compound & space group & case & method & remark & result \\
\hline
an adlayer of iPr-amd on Ni(111) & - & 1.32 nm² cell, iPr-amd: N,N'-diisopropylacetamidinate & r2SCAN+rVV10//rev-vdW-DF2 & not checked against measurements; the surface itself rearranges; at best metastable in rev-vdW-DF2; a forced packing, past saturation; its magnetic state may differ from rev-vdW-DF2's & mean formation energy per adsorbate (3.0 per nm², against CH4(g), NH3(g) and H2(g)) 8.18 eV \\
4H-SiC & P6_3mc, #186 & Ru interstitial, 4H polytype, charge +2, atom: C with 4 Si at 1.90 to 2.00 Å and 1 Ru at 2.22 Å, 2.2 Å from the defect & HSE06 ΔSCF on r2SCAN geometries & such values missed their lab check & core-level C 1s binding-energy shift (relative to the same site in the perfect crystal) 1.57 eV; core-level C 1s binding-energy shift (relative to the mean over C's sites in the perfect crystal) 1.59 eV \\
Hf0.5Zr0.5O2 (polar orthorhombic, Pca2_1) co-doped with La on 6.25% and Ga on 6.25% of cation sites, with charge-compensating vacancies on 3.12% of the O sublattice & - & σ = 0, single SQS configuration, Hf14Zr14La2Ga2O62 & HSE06 & not checked against measurements & lattice constant a 5.270 Å; lattice constant b 5.052 Å; lattice constant c 5.120 Å \\
amorphous In-Ga-Zn oxide (In:Ga:Zn = 1:3:6) & - & O atom (neighbours Ga at 1.85 Å (which has 3 O), Zn at 2.02 Å (4 O), In at 2.18 Å (6 O); 3.07 Å from the defect) at an O vacancy (charge +1; the missing O was bonded to 1 In, 1 Ga and 2 Zn; nearest metals Ga at 1.9 Å, Zn at 2.0 Å, Zn at 2.3 Å, In at 2.8 Å and Ga at 3.5 Å) & HSE06 on r2SCAN geometries & a learned potential made the glass; this form is never the stable one in HSE06 & net s spin on the atom (in its PAW sphere) 0.005 electrons; net p spin on the atom (in its PAW sphere) 0.084 electrons \\
MoSi2 & I4/mmm, #139 & randomly placed interstitial O atoms, 5.8 defects per 100 lattice sites & PBEsol & - & root-mean-square displacement of the atoms from their lattice sites 0.13 Å; largest principal strain against the perfect crystal at equal volume (in any cell, uncertain by up to 2 points) 1.4 %; mean number of Si neighbors of an interstitial 2.2; mean number of Mo neighbors of an interstitial 1.9 \\
MoCl4* + SiCl3* → MoCl3* + SiCl4* step on the (110) surface of Mo3Si with Si termination & - & - & rev-vdW-DF2 & this method missed its lab check; further bonds break past the saddle & activation barrier from the separately adsorbed reactants 1.13 eV \\
SiH3(NEt2) adsorbed on bare TiN(100) & - & intact molecule, surface coverage 0.86 nm^-2 & vdW-DF2 & the same calculation in r2SCAN+rVV10 missed its lab check & adsorption energy (negative if bound) -0.90 eV \\
YPd2Ge & Pnma, #62 & r2SCAN-relaxed structure, c < b < a & r2SCAN & - & ballistic conductance per area (across the (111) plane) 0.223 ×10¹⁵ S/m² \\
Cu & Fm-3m, #225 & Ar trapped at a vacancy, Ar adjacent to 12 Cu & PBEsol on rescaled r2SCAN geometries & not checked against measurements; the small cell strains the interstitial, raising its energy & binding energy of interstitial Ar to the vacancy (positive if they attract, without zero-point energy) 4.53 eV; binding energy of interstitial Ar to the vacancy (positive if they attract, with zero-point energy from r2SCAN) 4.53 eV \\
layered hexagonal (held flat) AlN with B on 8.33% of the cation sites & - & clamped to the wurtzite phase's (0001) plane at -1% biaxial strain, one quasi-random Al44B4N48 cell & HSE06 on r2SCAN+rVV10 geometries & not checked against measurements & energy relative to the wurtzite film 456.5 meV per formula unit \\
clean monoclinic ZrO2(-111) & - & ordered monolayer of the carboxylic acid C9H18O2 (R-COOH → RCOO* + H*, R = octyl, H* on a surface anion), Γ = 4.51 molecules nm⁻², 2/cell & r2SCAN+rVV10 on rev-vdW-DF2 geometries & not checked against measurements & reaction energy per molecule (from the uncoated surface and the gas, negative if favourable) -2.70 eV \\
clean InAs(110) & - & reaction Al (adatom) + In (top layer) → Al (top layer) + In (adatom) (an adatom's exchange into the top layer), 1.57 nm² cell & HSE06-D3(BJ)//r2SCAN+rVV10 & not checked against measurements; its electronic state is in doubt & activation barrier 0.66 eV; reverse barrier 1.52 eV \\
gas-phase oxidative addition of SiH2Cl2 to Ni(CO)3 to form Ni(SiH2Cl)Cl(CO)3 & - & - & ωB97X-D3(BJ) & - & activation entropy at 298 K and 1 bar (from separated reactants, singlet path) -170.3 J/(mol K); zero-point contribution to the activation enthalpy (from separated reactants, singlet path) 4.8 kJ/mol \\
outward diffusion of O at the Co/Si-terminated CoSi(100) surface & - & 1.3 O atoms/nm², from its most stable site 2.15 to 4.3 Å deep to that up to 2.15 Å deep & rev-vdW-DF2 & not checked against measurements; a lower route may have been missed & overall barrier (without zero-point energy) 0.80 eV; zero-point correction to the barrier -0.04 eV; rate prefactor (300 °C) 1.1e+13 s⁻¹ \\
amorphous SiO2 with 4.1 OH/nm² & - & reaction [C4H12NSi]* + Ru(dmbd)(CO)3 → [C4H12NSi]Ru(dmbd)(CO)2* + CO (Ru(dmbd)(CO)3 = tricarbonyl(2,3-dimethylbutadiene)ruthenium) at a full inhibitor layer of bis(dimethylamino)dimethylsilane (bound by SiMe2(NMe2)2 + H* → SiC4H12N* + C2H7N; 2.1 per nm²), less one molecule per cell,, 1.45 nm² supercell, gas pressure 10 Pa & transition-state theory on HSE06-D3(BJ)//r2SCAN+rVV10 & not checked against measurements; a higher saddle may lie on the way; an unconfirmed saddle; one patch of a glass that a learned potential made; the reference layer relaxed to a lower form; the slab has a lower form; with estimated vibrations & Arrhenius activation energy of the reaction from the adsorbed state (250 °C) 2.06 eV; log10 of the rate constant of the reaction from the adsorbed state in s⁻¹ (250 °C) -8.8; log10 of the reverse rate constant in s⁻¹ (250 °C) 6.9; log10 of the reaction probability per collision (250 °C) -21.4 \\
gas-phase reaction GaCl(OH)2 → GaCl(OH) + OH & - & - & r2SCAN-D4//PBE0-D3(BJ) & not checked against measurements & bond dissociation enthalpy at 298 K 403.9 kJ/mol \\
amorphous HfO2 with 6.7 OH per nm² & - & reaction OH* + MeSH → SMe* + H2O (MeSH = methanethiol), 1.19 nm² cell & optB88-vdW//r2SCAN+rVV10 & r2SCAN+rVV10 missed its lab check on barriers; an unconfirmed saddle; one patch of a glass that a learned potential made; the saddle may be that of another motion & activation barrier (from the adsorbed state) 0.49 eV; transition-state energy (relative to the separated reactants) -0.39 eV \\
vacancy-compensated, anion-doped Pca2₁ HfO2 with N on 3.12% of anion sites and 1.56% of O sites empty & - & (111) film, biaxial misfit strain -2%, Hf32O61N2 computational cell, one domain, axis 1 longest, P defined relative to fluorite and pointing along axis 3 & r2SCAN+rVV10 & not checked against measurements & elastic constant C44 95 GPa; elastic constant C55 101 GPa; elastic constant C66 138 GPa \\
Al3Sc & Pm-3m & free-standing 0.72 nm thick (110) film, 5 atomic layers, both faces Al-terminated, with 4.2 O atoms/nm² adsorbed in an ordered layer on the top face & RPBE on rescaled r2SCAN geometries & not checked against measurements & adsorption energy per O atom (against ½ O2, negative if bound, without zero-point energy) -4.01 eV \\
gas-phase ion-pair process e⁻ + La(SH)2 → La(SH)⁺ + SH⁻ + e⁻ & - & - & CCSD(T)//ωB97X-D3(BJ) & not checked against measurements & thermochemical threshold energy at 0 K 7.18 eV \\
reaction 2 RuCp2(g) + 9 SiH2Cl2(g) → Ru2Si3(s) + 4 CpH(g) + 6 SiHCl3(g) + 4 H2(g) & - & - & ωB97M-V with measured sublimation enthalpies and rev-vdW-DF2's formation energy of the solid & this method missed its lab check & reaction enthalpy at 298 K -3.48 eV \\
PbTiO3 crystallized in a perovskite lattice & - & (001) film at +3% biaxial strain, space group Pmc21, pseudocubic axes a ≤ b, single domain at 0 K and fixed strain & r2SCAN+rVV10 with PBEsol's Born charges and ε∞ & this method missed its lab check; functionals give different space groups; the cell is polar, so this may be a frozen ferroelectric's response & lowest principal static permittivity 27.4; middle principal static permittivity 90.6; highest principal static permittivity 190 \\
ZnF2 (110) & - & reaction Zn(NMe2)* + F* → Zn vacancy + ZnF(NMe2)(g) at a top Zn atom (originally bonded to 5 F), surface unit cell of 1.65 nm² & r2SCAN+rVV10 & not checked against measurements & desorption energy of the etch product 3.63 eV \\
gas-phase dissociative electron attachment e⁻ + SiMeBr3 → SiBr3⁻ + CH3 & - & - & B2GP-PLYP-D3(BJ)//ωB97X-D3(BJ) & not checked against measurements & thermochemical threshold energy at 0 K 0.71 eV \\
gas-phase reaction Ge(iPr)Cl3 → GeHCl3 + propene & - & - & r2SCAN-D4//PBE0-D3(BJ) & not checked against measurements & reaction enthalpy at 298 K 137.7 kJ/mol \\
amorphous InGaO_x (In/Ga = 1/5) & - & Ga atom (bonded to 4 O; to 5 O without the defect; 2.22 Å from the defect) at an O vacancy holding two H (charge +2; as one H on metal and a hydroxyl; the missing O was bonded to 3 Ga; nearest metals Ga at 2.0 Å, Ga at 2.2 Å, Ga at 2.6 Å, Ga at 3.2 Å and Ga at 3.4 Å) & r2SCAN & such values missed their lab check; a learned potential made the glass & quadrupole coupling C_Q of ⁷¹Ga -22.8 MHz; field-gradient asymmetry η 0.22 \\
a free-standing (112) film of 16 cation layers cut from tetragonal (P42/nmc) Hf0.5Zr0.5O2 & - & indexed on a 3.6 × 3.6 × 5.2 Å cell, Hf and Zr in alternate planes, bare & r2SCAN+rVV10 & not checked against measurements; it may have no barrier to the lower form; only metastable & effective coordination number in cation layer 1 (counted from the surface, mean of both faces) 5.2; effective coordination number in cation layer 2 (counted from the surface, mean of both faces) 5.9; effective coordination number in cation layer 3 (counted from the surface, mean of both faces) 6.6; effective coordination number in cation layer 4 (counted from the surface, mean of both faces) 6.3; effective coordination number in cation layer 5 (counted from the surface, mean of both faces) 6.7; effective coordination number in cation layer 6 (counted from the surface, mean of both faces) 6.6 \\
Si2N2O & Cmc2_1, #36 & substitutional B impurity at the Si site adjacent to a N vacancy, charge -1, spin 1/2, about C1 symmetry, nucleus: O with 1 B at 1.42 Å and 1 Si at 1.62 Å, 1.42 Å from the atom with the most spin & r2SCAN on HSE06 geometries & this charge is never the stable one; in a test radical the isotropic part was over 25% off the all-electron value & isotropic ¹⁷O hyperfine coupling a -61.5 MHz; axial ¹⁷O hyperfine coupling b (A∥ = a + 2b) -4.11 MHz \\
otherwise clean GaN(10-10) & - & reaction Al(CH3)3(g) + NH2* → NH(Al(CH3)2)* + CH4(g) (exchange with a surface group; the two bonds swap partners) at a surface Ga atom, a neighbouring N bears H, 1.32 nm² cell & r2SCAN+rVV10 & - & zero-point correction to the activation barrier (from the adsorbed state) -0.17 eV; zero-point correction to the transition-state energy (relative to the separated reactants) -0.03 eV; zero-point correction to the adsorption energy before reaction 0.14 eV; zero-point correction to the reaction energy (from the separated reactants to the separated products) 0.02 eV \\
hydrogenated amorphous carbon (a-C:H, 36 at.% H, C96H54 cell) & - & reaction C=C + HF → C(F)-CH of one molecule with one C=C bond, at one 1.35 Å bond picked for a low transition state, with the attacked C bonded to 3 C, and the double bond's other C to 3 C at angles of 109° and 115° to the bond & r2SCAN on r2SCAN+rVV10 geometries & not checked against measurements; the glass is a bond-switching model & energy of the molecule beside the bond before it reacts (relative to the free gas and the empty glass) -0.28 eV \\
the gas-phase ligand exchange TiCpCl3 + BH3 → TiHCpCl2 + BH2Cl & - & - & ωB97M-V//ωB97X-D3(BJ) & not checked against measurements & reaction enthalpy at 298 K 42.6 kJ/mol; Gibbs energy of reaction at 100 °C and 1 bar 40.5 kJ/mol; Gibbs energy of reaction at 200 °C and 1 bar 40.1 kJ/mol; Gibbs energy of reaction at 300 °C and 1 bar 39.7 kJ/mol; Gibbs energy of reaction at 400 °C and 1 bar 39.4 kJ/mol \\
a-In–Ga–Zn–O with cation ratio In:Ga:Zn = 1:1:4 & - & Ga atom (bonded to 4 O at 1.79 to 1.90 Å), pristine, quenched model 4 & HSE06 on r2SCAN geometries & such values missed their lab check; a learned potential made the glass; the sign means little, as η is near 1 & quadrupole coupling C_Q of ⁷¹Ga 15.0 MHz \\